Computed values

When RhAuZn2 in I4/mmm is calculated with DFT-r2SCAN, the average Bader charge of Rh is -0.44 e, the average Bader charge of Au is -0.65 e and the average Bader charge of Zn is 0.55 e.